We ran r2SCAN+rVV10 on BiErK2Se4 [P2/m, No. 10] and found that its heat of formation is -1.49 eV atom⁻¹. We ran DFT-r2SCAN on PtLa4 [I4/m, No. 87] and found that its heat of formation is -0.48 eV atom⁻¹. We ran DFT-r2SCAN on Al2Fe3Mn [Cmmm, No. 65] and found that its heat of formation is -0.17 eV atom⁻¹. We ran DFT-r2SCAN on Rh2Ca2Li [Immm, No. 71] and found that its heat of formation is -0.33 eV atom⁻¹. When triclinic CeP5O14 is calculated with r2SCAN+U, the heat of formation is -2.63 eV atom⁻¹. When Pd3Ca2As5 [Ibam, No. 72] is calculated with DFT-r2SCAN, the heat of formation is -0.66 eV atom⁻¹. When NiTlKCl6 [P-31c, No. 163] is calculated with r2SCAN+U+rVV10, the heat of formation is -1.23 eV atom⁻¹. When MnAg3O4 [C2/c, No. 15] is calculated with r2SCAN+U, the heat of formation is -0.71 eV atom⁻¹. We ran DFT-r2SCAN on AgPt4Pd5 [P4/mmm, No. 123] and found that its heat of formation is -0.03 eV atom⁻¹. We ran DFT-r2SCAN on Al3NbTi4 [P4/mmm, No. 123] and found that its heat of formation is -0.36 eV atom⁻¹. When double perovskite TaScCa2O6 is calculated with DFT-r2SCAN, the heat of formation is -3.50 eV atom⁻¹. When FeBO3 [Pnma] is calculated with r2SCAN+U, the heat of formation is -2.16 eV atom⁻¹. When KVCl4 [I-4] is calculated with r2SCAN+U+rVV10, the heat of formation is -1.67 eV atom⁻¹. When ZnRh2Mg2 [P4/mbm, No. 127] is calculated with DFT-r2SCAN, the heat of formation is -0.44 eV atom⁻¹. We ran r2SCAN+U on CoCaTl2F6 [R-3m, No. 166] and found that its heat of formation is -2.75 eV atom⁻¹. We ran DFT-r2SCAN on La8FeRh2 [C2/m] and found that its heat of formation is -0.20 eV atom⁻¹. When CoZrBN [P4/nmm, No. 129] is calculated with DFT-r2SCAN, the heat of formation is -1.07 eV atom⁻¹. We ran DFT-r2SCAN on Pd5Ga [C2/m] and found that its heat of formation is -0.33 eV atom⁻¹. We ran r2SCAN+U on PuFeF5 [C2/c, No. 15] and found that its heat of formation is -3.40 eV atom⁻¹. We ran DFT-r2SCAN on In5Ir2Y [Immm, No. 71] and found that its heat of formation is -0.37 eV atom⁻¹. When C17H12I2N2O2 [C2, No. 5] is calculated with r2SCAN+rVV10, the heat of formation is -0.05 eV atom⁻¹. When InCo4Nb [F-43m, No. 216] is calculated with DFT-r2SCAN, the heat of formation is -0.01 eV atom⁻¹. When Sc4PN2 [Cmcm] is calculated with DFT-r2SCAN, the heat of formation is -1.69 eV atom⁻¹. When Y3Mg2Zr2 [Cmmm] is calculated with DFT-r2SCAN, the heat of formation is 0.03 eV atom⁻¹.